{"compound": "Ca2NH", "space_group": "P-3m1", "system": "(10-10) surface, 9.0 Å film", "method": "PBEsol", "electron affinity (EA) [eV]": 1.28}
{"compound": "L12 Pd3Pt", "method": "PBEsol", "DOS near EF (about ±0.4 eV) [states/eV per atom]": 1.556}
{"compound": "BrCa2Cl5Rb2", "space_group": "Cmmm", "method": "LDA", "volume per atom [A^3/atom]": 29.6}
{"compound": "AsSbSe3", "space_group": "Pnma", "system": "silicon at the antimony position, 1 in 8", "method": "rVV10", "cell spin magnetic moment [μB]": 1, "largest local magnetic moment (spin contribution) [μB]": 0.169}
{"compound": "AsGaInN(11-20) slab", "space_group": "R3m", "system": "7.4 Å film", "method": "PBE+D3", "ionisation energy [eV]": 4.50}
{"compound": "ZrTa", "space_group": "Cmmm", "system": "(010) surface, 14.3 Å film", "method": "PBE", "total DOS at the Fermi energy [states/eV per atom]": 1.524}
{"compound": "PtS3Se3Sn2", "space_group": "Cm", "system": "free-standing 2D crystal, 1 layer", "method": "r2SCAN+rVV10", "harmonic mean of the directional hole effective masses [m₀]": 0.404}
{"compound": "cubic CoSe2(001) slab", "system": "5.8 Å film", "method": "PBEsol", "ionisation energy [eV]": 4.94}